First-principles data

O15 S1 V8 (space group Imm2) by r2SCAN (remark: doubtful: it relaxed to a cell whose proportions differ from the given one's by over 8%) => density of states within about 0.4 eV of the Fermi level 0.227 states/eV per atom, spin polarisation near the Fermi level 98.78 %, largest spin moment on one atom 1.124 μB